Simulation summary

compound & symmetry & observed & functional & remark & result \\
\hline
OsScCaH6 & F-43m & - & r2SCAN meta-GGA & - & largest atomic moment 0.43 μB; magnetisation 0.12 T; size of the spin polarisation at Fermi level 68 %; lead of parallel spins over the best other order 29 meV per magnetic atom \\
CoZr4P & P4/mcc & - & r2SCAN meta-GGA & the magnetic order is undecided & largest atomic moment 0.28 μB; magnetisation 0.01 T; size of the spin polarisation at Fermi level 1 %; lead of parallel spins over the best other order 2 meV per magnetic atom \\
CuFeLuGe2 & I-4m2 & - & r2SCAN meta-GGA & - & largest atomic moment 2.39 μB; magnetisation 0.00 T; size of the spin polarisation at Fermi level 0.0 %; lead of parallel spins over the best other order -45.7 meV per magnetic atom \\
CrLiSe2 & P-3m1 & - & r2SCAN meta-GGA & the magnetic order is undecided & largest atomic moment 2.94 μB; magnetisation 0.47 T; lead of parallel spins over the best other order 0.0 meV per magnetic atom \\
MgSc3 & Pm-3m & - & r2SCAN meta-GGA & - & largest atomic moment 0.53 μB; magnetisation 0.27 T; size of the spin polarisation at Fermi level 29 %; lead of parallel spins over the best other order 14 meV per magnetic atom \\
LiMnS2 & P4/mmm & - & r2SCAN meta-GGA & - & largest atomic moment 3.95 μB; magnetisation 0.75 T; size of the spin polarisation at Fermi level 100 %; lead of parallel spins over the best other order 27 meV per magnetic atom \\
OsCaLiH6 & I-4m2 & - & r2SCAN meta-GGA & the magnetic order is undecided & largest atomic moment 0.36 μB; magnetisation 0.00 T; lead of parallel spins over the best other order 0.0 meV per magnetic atom \\
MnLiP & P4/nmm & - & r2SCAN meta-GGA & - & largest atomic moment 3.83 μB; magnetisation 0.00 T; lead of parallel spins over the best other order -526 meV per magnetic atom \\
Co5LaP3 & Cmcm & - & r2SCAN meta-GGA & - & largest atomic moment 0.92 μB; magnetisation 0.32 T; size of the spin polarisation at Fermi level 32 % \\
Fe2YSiC & Cmcm & - & r2SCAN meta-GGA & - & largest atomic moment 1.85 μB; magnetisation 0.00 T; size of the spin polarisation at Fermi level 0.0 %; lead of parallel spins over the best other order -119 meV per magnetic atom \\
Ni2La3Ge3 & R-3m & - & r2SCAN meta-GGA & the magnetic order is undecided & largest atomic moment 0.06 μB; magnetisation 0.01 T; size of the spin polarisation at Fermi level 13 %; lead of parallel spins over the best other order 0.0 meV per magnetic atom \\
Ag2YLa & P4/mmm & - & r2SCAN meta-GGA & the magnetic order is undecided & largest atomic moment 0.07 μB; magnetisation 0.01 T; size of the spin polarisation at Fermi level 10 %; lead of parallel spins over the best other order 1 meV per magnetic atom \\
cubic VSrO3 & - & - & r2SCAN meta-GGA & - & largest atomic moment 0.82 μB; magnetisation 0.21 T; size of the spin polarisation at Fermi level 99 %; lead of parallel spins over the best other order 4 meV per magnetic atom \\
Rh2MnMo & I4/mmm & - & r2SCAN meta-GGA & - & largest atomic moment 3.61 μB; magnetisation 0.00 T; size of the spin polarisation at Fermi level 0.0 %; lead of parallel spins over the best other order -42 meV per magnetic atom \\
chalcopyrite FeAgSe2 & I-42d & - & r2SCAN meta-GGA & - & largest atomic moment 3.45 μB; magnetisation 0.00 T \\
gamma′-tetrairon mononitride & - & ordered moment = 2.01 μB (E2_1 cubic, for Fe, 3c site), saturation magnetisation = 1.74 T (298 K) & GGA-PBE & - & largest atomic moment 2.99 μB; magnetisation 2.13 T; size of the spin polarisation at Fermi level 56 %; lead of parallel spins over the best other order 18 meV per magnetic atom \\
PtK3H6 & R-3m & - & r2SCAN meta-GGA & - & largest atomic moment 0.03 μB; magnetisation 0.07 T; size of the spin polarisation at Fermi level 12 % \\
GaLa3 & Pm-3m & - & r2SCAN meta-GGA & the magnetic order is undecided & largest atomic moment 0.09 μB; magnetisation 0.04 T; size of the spin polarisation at Fermi level 13 %; lead of parallel spins over the best other order 1 meV per magnetic atom \\
CrMnTlCl6 & F-43m & - & r²SCAN+U+rVV10 & - & largest atomic moment 4.41 μB; magnetisation 0.41 T; lead of parallel spins over the best other order 23 meV per magnetic atom \\
OsMn & Pm-3m & - & r2SCAN meta-GGA & - & largest atomic moment 3.26 μB; magnetisation 1.31 T; size of the spin polarisation at Fermi level 81 %; lead of parallel spins over the best other order 72 meV per magnetic atom \\
Cs2IrReO8 & I-42m & - & r2SCAN meta-GGA & - & largest atomic moment 0.56 μB; magnetisation 0.00 T; lead of parallel spins over the best other order -1 meV per magnetic atom \\
Zn2Y2Li & P4/mbm & - & r2SCAN meta-GGA & - & largest atomic moment 0.04 μB; magnetisation 0.03 T; size of the spin polarisation at Fermi level 19 %; lead of parallel spins over the best other order 7 meV per magnetic atom \\
TaSeS & R3m & - & r2SCAN meta-GGA & - & largest atomic moment 0.33 μB; magnetisation 0.13 T; size of the spin polarisation at Fermi level 51 %; lead of parallel spins over the best other order 1 meV per magnetic atom \\
Ba2N2Cl & C2/c & - & r²SCAN+rVV10 & - & largest atomic moment 0.04 μB; magnetisation 0.02 T; size of the spin polarisation at Fermi level 51 % \\
RuSb & P6/mmm & - & r2SCAN meta-GGA & the magnetic order is undecided & largest atomic moment 0.11 μB; magnetisation 0.04 T; size of the spin polarisation at Fermi level 32 %; lead of parallel spins over the best other order 1 meV per magnetic atom \\
CrTlS2 & R-3m & CrTlS2 (phase not stated): saturation moment per atom = 0.497 μB (powder, 3 K) & r²SCAN+rVV10 & the magnetic order is undecided & largest atomic moment 2.82 μB; magnetisation 0.43 T; size of the spin polarisation at Fermi level 84 %; lead of parallel spins over the best other order 2 meV per magnetic atom \\
NaSr2Ca2 & P63/mmc & - & r2SCAN meta-GGA & the magnetic order is undecided & largest atomic moment 0.04 μB; magnetisation 0.01 T; size of the spin polarisation at Fermi level 0.0 %; lead of parallel spins over the best other order 2 meV per magnetic atom \\
ScCoNiSi2 & I-4m2 & - & GGA-PBEsol & the magnetic order is undecided & largest atomic moment 0.22 μB; magnetisation 0.00 T; size of the spin polarisation at Fermi level 0.0 %; lead of parallel spins over the best other order -1 meV per magnetic atom \\
Tl2Hg2Sm3Na2 & I4/mmm & - & r2SCAN meta-GGA & 4f moments left out; the magnetic order is undecided & largest atomic moment 0.19 μB; magnetisation 0.05 T; size of the spin polarisation at Fermi level 10 %; lead of parallel spins over the best other order 13.9 meV per magnetic atom \\
Tc4LaSrSi4 & P4/mmm & - & r2SCAN meta-GGA & the magnetic order is undecided & largest atomic moment 0.34 μB; magnetisation 0.00 T; size of the spin polarisation at Fermi level 0.0 %; lead of parallel spins over the best other order -4 meV per magnetic atom \\
SnMn2S4 & Cmmm & - & r²SCAN+rVV10 & - & largest atomic moment 4.30 μB; magnetisation 0.00 T; lead of parallel spins over the best other order -101 meV per magnetic atom \\
MnRb2GeCl6 & Amm2 & - & r²SCAN+rVV10 & - & largest atomic moment 4.35 μB; magnetisation 0.00 T; lead of parallel spins over the best other order -43.8 meV per magnetic atom \\